Formula  Case  Method  Remark  Quadrupole coupling C_Q of ¹⁷O [MHz]  Field-gradient asymmetry η
InGaZnO$_4$ quenched into the amorphous state at 270 K ps⁻¹  O atom (neighbours Zn at 1.87 Å (which has 3 O), Ga at 1.94 Å (5 O), In at 2.18 Å (6 O), Ga at 2.20 Å (5 O); 2.79 Å from the defect) at an O vacancy (charge +2; the missing O was bonded to 1 Ga and 2 Zn; nearest metals Zn at 2.2 Å, Zn at 2.4 Å, Ga at 2.5 Å, Ga at 2.7 Å and Ga at 2.7 Å)  r2SCAN  such values missed their lab check; a learned potential made the glass; includes a lasting rearrangement of the glass  0.88  0.68